Calculated properties

According to LDA, a (0001)-cut slab of Fe (thickness of about 8 Å, with substitution of the outermost Fe by Ni) has a work function of 5.23 eV. According to r²SCAN, a (10-10)-oriented surface of NiGe [P6/mmm] (film 5.7 angstroms in thickness) has a work function of 4.74 eV. At the PBEsol level, the (101) surface of MgSc5Ni4 [P4/mmm] (12.4 Å film) shows a work function of 3.88 eV. According to PBEsol, a (101)-oriented surface of Ag4Sn [I4/m] (film 10.6 angstroms in thickness) has a work function of 4.23 eV. At the PBEsol level, a (010)-oriented surface of K2AuCoO4 [Amm2] (film 6.6 angstroms in thickness) shows a work function of 3.22 eV. At the HSEsol level, a (100)-oriented surface of Pd4Ag3Ga [I4/mmm] (film 6.2 angstroms in thickness) shows a work function of 4.82 eV. At the HSE12s level, a (11-20)-oriented surface of Rh2Sn3 [P6_3/mmc] (film 4.2 angstroms in thickness) shows a work function of 4.50 eV. According to MS-B86bl, a (11-20)-oriented surface of mitrofanovite Pt3Te4 (film 8.0 angstroms in thickness) has a work function of 4.64 eV. According to PBEsol, a (11-20)-oriented surface of MnIr3 [P-6m2] (film 6.7 angstroms in thickness) (remark: doubtful) has a work function of 4.74 eV. According to optB88-vdW, a (10-10)-cut slab of Mg5Cu (~9 Å thick ({11-20} of the parent hexagonal lattice), outermost Mg replaced by Ag) (remark: doubtful) has a work function of 4.24 eV. At the BEEF-vdW level, a (100)-oriented surface of ZrPd2Al5 [I4/mmm] (film 10.2 angstroms in thickness) shows a work function of 4.65 eV. At the HSE06 level, a (110)-oriented surface of TiTaCo2 [P4/mmm] (film 6.0 angstroms in thickness) shows a work function of 4.32 eV. At the PBEsol level, a (100)-oriented surface of ThCr2Si2-type SrCo2Si2 [I4/mmm] (film 5.8 angstroms in thickness) shows a work function of 3.72 eV. According to rVV10, a (010)-oriented surface of SnSi8C [Cm] (film 7.4 angstroms in thickness) has a work function of 4.93 eV. According to r²SCAN, a (110)-oriented surface of W5Ir4Ni [P4/mmm] (film 3.9 angstroms in thickness) has a work function of 4.54 eV. At the r²SCAN level, a (11-20)-oriented surface of Ba2PtAl [R3m] (film 8.9 angstroms in thickness) shows a work function of 2.52 eV. According to LDA, the (100) surface of Fe2PtNi [I4/mmm] (7.3 Å film) has a work function of 5.08 eV. According to r²SCAN, the point defect Sn_Al (6-fold site) in a sheet of Al2S3 (1 out of 8) (remark: doubtful) has a work function of 5.01 eV. At the vdW-DF3-opt2 level, a (110)-oriented surface of Pt5Cu [P4/mmm] (film 7.8 angstroms in thickness) shows a work function of 5.82 eV. According to PBEsol, a (001)-oriented surface of LiVSi2O6 [C2/c] (film 9.9 angstroms in thickness) has a work function of 4.90 eV. At the PBEsol level, a (100) film of Y2GaSi2 (about 8 Å thick (on the ordered crystal's own axes), with La for the outermost Y) shows a work function of 2.98 eV. According to optPBE-vdW, a (11-20)-oriented surface of Zr2TiVN4 [R3m] (film 6.2 angstroms in thickness) has a work function of 3.42 eV. At the PBEsol level, a (010)-oriented surface of In4Sn5 [C2/m] (film 4.8 angstroms in thickness) shows a work function of 4.34 eV. At the PBEsol level, a (100)-oriented surface of Mg4PtCu [I422] (film 6.4 angstroms in thickness) shows a work function of 3.23 eV. At the PBEsol level, a (10-10)-oriented surface of MAX-phase Mo2GaC (film 7.9 angstroms in thickness) shows a work function of 4.34 eV. At the SCAN+rVV10 level, a (110)-oriented surface of Ag9Cu [P4/m] (film 4.5 angstroms in thickness) (remark: doubtful: the k-mesh, or the interpolation on it, may be too coarse) shows a work function of 4.21 eV. At the PBEsol level, a (11-20)-oriented surface of ordered Hf0.5Zr0.5N [P-6m2] (film 4.7 angstroms in thickness) shows a work function of 3.75 eV. At the r²SCAN+D3(BJ) level, a (100)-oriented surface of Sc2PdSi2 [P4/mbm] (film 6.3 angstroms in thickness) shows a work function of 3.73 eV. According to PBEsol, a (110)-oriented surface of NiBi2 [Pa-3] (film 4.6 angstroms in thickness) has a work function of 4.12 eV. According to MS-PBEl, a two-dimensional (2D) nanosheet of TaMoTe4 [Pmn2_1] (layer number N = 1) (remark: doubtful) has a work function of 4.80 eV. At the HSEsol level, the (10-10) surface of RbK4CuSb2 [R-3m] (8.5 Å film) shows a work function of 2.52 eV. At the PBEsol level, a (001)-oriented surface of ZrNi4P2 [P4_2/mnm] (film 7.1 angstroms in thickness) shows a work function of 4.60 eV.